{"compound": "aminated monoclinic HfO₂(001) with 3.8 bridging NH₂ and 3.8 bridging OH per nm²", "system": "band of the antisymmetric N-H stretch of weakly hydrogen-bonded NH2 bonded to two Hf (one mode per cell) at the reacting site after the step N-H* + MoO2Cl2 → N-MoO2Cl* + HCl, A_cell = 1.1 nm²", "method": "rev-vdW-DF2", "remark": "such values missed their lab check in r2SCAN+rVV10; the product may have lower forms", "harmonic wavenumber [cm-1]": 3416}
{"compound": "amorphous SiO₂ with a surface OH density of 4.1 nm⁻²", "system": "band of the Si-O stretch of O bonded to Hf and Si (mixed with the Si-O stretch of OH bonded to Si; the lower in wavenumber of 2 such; 4 modes per cell) at the reacting site after the step O-H* + (O)2Hf(C5H5)(NMe2)* → (O)3Hf(C5H5)* + HNMe2 (earlier: HfCp(NMe2)3 binds at O-H and loses NMe2 as HNMe2, then the grafted group loses NMe2 as HNMe2 to another O-H), A_cell = 1.5 nm²", "method": "rev-vdW-DF2", "remark": "such values missed their lab check in r2SCAN+rVV10; one small patch, and a learned potential made the glass; the product may have lower forms", "harmonic wavenumber (intensity-weighted mean) [cm-1]": 914}